First-principles data

* Ag2Ba2F2STe in No. 99: r²SCAN NN Ba–F separation 2.63 Å, NN Ag–S separation 2.72 Å, NN Ag–Te separation 2.88 Å
* AlO6RhSr2 in No. 225: r²SCAN mean Sr Bader volume 14.9 Å3, mean Al Bader volume 3.1 Å3, mean Rh Bader volume 9.7 Å3, mean O Bader volume 11.8 Å3